Within r2SCAN+D3(BJ), Ge$_{3}$SeS$_{5}$ [No. 146] (with the lattice vectors of Pt$_{3}$SeS$_{5}$) is found to have an average nearest-neighbor distance ⟨d$_{NN}$⟩ of 2.437 angstrom and an average of the 6 shortest interatomic distances from the Ge site of 2.461 angstrom. WRu$_{2}$Ni [No. 123] (with the lattice vectors of NbRu$_{2}$Ni) was studied in r2SCAN, where its average nearest-neighbor distance ⟨d$_{NN}$⟩ equals 2.672 angstrom and its average of the 12 shortest interatomic distances from the W site equals 2.686 angstrom. Within r2SCAN, ZrAuIn [F-43m] (-2.25% biaxial strain in the (111) plane, other dimensions held) is found to have an average nearest-neighbor distance ⟨d$_{NN}$⟩ of 2.752 angstrom, a minimum first-shell coordination distance d$_{min}$ of In of 2.752 angstrom and a longest In–X distance (X = first-shell neighbor) of 2.783 angstrom. SnSi$_{3}$O$_{8}$ [No. 47] (with the lattice vectors of GeSi$_{3}$O$_{8}$) was studied in r2SCAN, where its average nearest-neighbor distance ⟨d$_{NN}$⟩ equals 1.752 angstrom and its average of the 6 shortest interatomic distances from the Sn site equals 1.921 angstrom. ScMoN$_{3}$ [No. 63] (with the lattice vectors of YMoN$_{3}$) was studied in r2SCAN, where its average nearest-neighbor distance ⟨d$_{NN}$⟩ equals 1.962 angstrom and its average of the 7 shortest interatomic distances from the Sc site equals 2.396 angstrom. PtCl3I [C2/m] (under biaxial strain of +2.4% in the (001) plane, other dimensions fixed) was studied in rVV10, where its average nearest-neighbor distance ⟨d$_{NN}$⟩ equals 2.462 angstrom, its minimum first-shell coordination distance d$_{min}$ of Cl equals 2.375 angstrom and its longest Cl–X distance (X = first-shell neighbor) equals 2.486 angstrom. Ca$_{2}$AlF$_{8}$ [No. 12] ([100]–[010] shear strain: +1.5%) was studied in r2SCAN, where its average nearest-neighbor distance ⟨d$_{NN}$⟩ equals 1.978 angstrom, its minimum first-shell coordination distance d$_{min}$ of F equals 1.779 angstrom and its longest F–X distance (X = first-shell neighbor) equals 2.372 angstrom. Within r2SCAN, Tl$_{2}$PdHgCl$_{6}$ [No. 12] ([001]–[010] shear strain: +4.5%) is found to have an average nearest-neighbor distance ⟨d$_{NN}$⟩ of 2.487 angstrom, a minimum first-shell coordination distance d$_{min}$ of Hg of 2.319 angstrom and a longest Hg–X distance (X = first-shell neighbor) of 2.319 angstrom. Ti2Zn [P63/mmc] (on the lattice of Ti2Al) was studied in r2SCAN, where its average nearest-neighbor distance ⟨d$_{NN}$⟩ equals 2.669 angstrom and its average of the 11 shortest interatomic distances from the Zn site equals 2.834 angstrom. WPt2Ni [I-4m2] (on the lattice of TaPt2Ni) was studied in r2SCAN, where its average nearest-neighbor distance ⟨d$_{NN}$⟩ equals 2.709 angstrom and its average of the 12 shortest interatomic distances from the W site equals 2.739 angstrom. Within HSE06, Ba$_{4}$AsSe$_{2}$Br [No. 10] (with the lattice vectors of Ba$_{4}$AsSe$_{2}$Cl) is found to have an average nearest-neighbor distance ⟨d$_{NN}$⟩ of 3.265 angstrom and an average of the 6 shortest interatomic distances from the Br site of 3.403 angstrom. CdZn5S4Se2 [P3m1] (+6.75% shear strain between [0001] and [11-20]) was studied in r2SCAN, where its average nearest-neighbor distance ⟨d$_{NN}$⟩ equals 2.361 angstrom, its minimum first-shell coordination distance d$_{min}$ of S equals 2.327 angstrom and its longest S–X distance (X = first-shell neighbor) equals 2.500 angstrom.